HSE06 run on (100) KNa2CrO4 surface (I-42m), 11.5-Å-thick slab finished: EA = 3.45 eV